Simulation summary

According to HSE06 hybrid DFT, tetragonal Ga2 Mg1 N4 Sn1 [No. 121] has a computed minimum vertical gap between the valence and conduction bands of 2.44 eV.